Computed values

Formula, Space group, Functional, Result
GdHf16VC9N36, "P3, trigonal", r2SCAN, density 7.81 g/cm³; energy above competing phases 12 meV/atom; cohesive energy 6.83 eV/atom
ZrMgN2, "Fd-3m, cubic", r2SCAN, density 5.18 g/cm³; energy above competing phases 16 meV/atom; cohesive energy 5.84 eV/atom
Mg5O4Te, "Cmcm, orthorhombic", r2SCAN, density 3.51 g/cm³; energy above competing phases 166 meV/atom; cohesive energy 4.64 eV/atom
Mn2GaAl3B2, Pmmn, r2SCAN, density 4.87 g/cm³; energy above competing phases 59 meV/atom; cohesive energy 4.24 eV/atom; states at Fermi level 0.29 per eV per atom
PbAl3CdAs5, "P1, triclinic", r²SCAN+rVV10, density 5.13 g/cm³; energy above competing phases 55 meV/atom; cohesive energy 3.46 eV/atom
Cd4Ti8N7, P-3m1, r2SCAN, density 6.69 g/cm³; energy above competing phases 19 meV/atom; cohesive energy 5.43 eV/atom; states at Fermi level 0.41 per eV per atom
Al10CoMn9, "P4/m, tetragonal", r2SCAN, density 4.99 g/cm³; energy above competing phases 28 meV/atom; cohesive energy 3.81 eV/atom; states at Fermi level 0.46 per eV per atom
LiV3Cu3, Cmmm, r2SCAN, density 6.56 g/cm³; energy above competing phases 46 meV/atom; cohesive energy 3.87 eV/atom; states at Fermi level 0.58 per eV per atom
Ac4C9, "I-43d, cubic", r2SCAN, density 7.47 g/cm³; energy above competing phases 27 meV/atom; cohesive energy 6.57 eV/atom
RuMg2Cl6, "C2/m, monoclinic", r²SCAN+rVV10, density 3.17 g/cm³; energy above competing phases 41 meV/atom; cohesive energy 3.69 eV/atom
Ru4TaZrSc2, "P4/mmm, tetragonal", r2SCAN, density 9.74 g/cm³; cohesive energy 6.56 eV/atom; states at Fermi level 0.257 per eV per atom
NbZrTe4, "Cmcm, orthorhombic", r²SCAN+D4, density 6.49 g/cm³; energy above competing phases 60 meV/atom; states at Fermi level 0.36 per eV per atom
IrCs4Si22, "P42/mmc, tetragonal", r2SCAN, density 3.86 g/cm³; energy above competing phases 86 meV/atom; cohesive energy 4.20 eV/atom; states at Fermi level 0.18 per eV per atom
ReInN2, "I-42d, tetragonal", r2SCAN, density 7.54 g/cm³; energy above competing phases 281 meV/atom; cohesive energy 4.64 eV/atom; states at Fermi level 0.49 per eV per atom
Ga2Ir4CsSi2, "P4/mmm, tetragonal", r2SCAN, density 10.45 g/cm³; energy above competing phases 180 meV/atom; cohesive energy 5.28 eV/atom; states at Fermi level 0.40 per eV per atom
RbCuO4H4, "Amm2, orthorhombic", r²SCAN+rVV10, density 3.34 g/cm³; energy above competing phases 19 meV/atom; cohesive energy 3.68 eV/atom